compound, space group, system, theory, remark, average volume per atom [Å³ per atom]
LiSbTi2S6, R3, -0.75% uniaxial strain along [0001], PBE, -, 20.2
CsCl-type IrAl, -, -, SevenNet-l3i5 (machine-learned potential), -, 13.7
trigonal HgTiNSb, #156, -, PBE, -, 24.5
tetragonal MoFeGa, #107, -, PBEsol, doubtful, 13.0
tetragonal CdScAlTe4, #82, -, r²SCAN, -, 35.0
trigonal WReS2Se2, #156, -, PBE+D3(BJ), -, 18.2
cubic ordered NaBr0.75Cl0.25, #221, -, PET-MAD-S 1.6 (machine-learned potential), -, 25.3
trigonal CsBiRe2O8, #164, -3% biaxial strain in the (0001) plane, PET-OMAD-S (machine-learned potential), -, 21.9